Computed values

strained cells' stresses (r2SCAN) gives Mg<sub>2</sub>HgCdS<sub>4</sub> (magnesium mercury cadmium sulfide) in I-42m, No. 121 an AMSET input longitudinal modulus of 84 GPa.